We ran rev-vdW-DF2//r2SCAN+rVV10 on the reaction O-SiMe3* + Ta(NMe2)5 → O-Ta(NMe2)4* + SiMe3(NMe2) (inhibitor's displacement; following O-H* + SiMe3(NMe2) → O-SiMe3* + HNMe2; the grafted Si is bonded to one O of the surface) on OH-terminated α-cristobalite SiO₂(101), 4.9 single SiOH/nm² (1.63 nm² cell) (remark: not checked against measurements; a lower path may exist; the saddle covers only part of the step) and found that its activation barrier from the adsorbed state is 2.70 eV, its ΔE‡ measured from the infinitely separated reactants is 1.82 eV, its ΔE‡_rev (adsorbed products) is 2.45 eV and its ΔE‡_overall, largest rise from any state to a subsequent one, desorption step included is 2.70 eV.
When the reaction N-H* + WF6 → N-WF5* + HF (first ligand exchange) on NH-terminated TiN(111) with NH at every N site of the next layer (0.93 nm² cell) is calculated with r2SCAN+rVV10 (remark: this method missed its lab check on barriers; a higher saddle may lie on the way; a lower path may exist), the activation barrier from the adsorbed state is 1.66 eV and the ΔE‡ measured from the infinitely separated reactants is 0.42 eV.